Calculated properties

When the (0001) surface of corundum-type In2O3 (R-3c) (7.4 Å film) is calculated with PBE, the computed smallest direct gap is 1.549 eV. When bulk In2O3 (Ia-3) is measured, the band gap is 2.7 eV.
We ran PBE on a neutral molybdenum-site vacancy (site 1 of 4) in orthorhombic ordered W₀.₃₇₅Mo₀.₆₂₅ (Pmmm, No. 47) (32 atoms per supercell) and found that its avg. 1NN radial relaxation around the defect (+ outward, − inward) is -0.017 Å and its maximum displacement of a host atom from its unrelaxed position is 0.030 Å.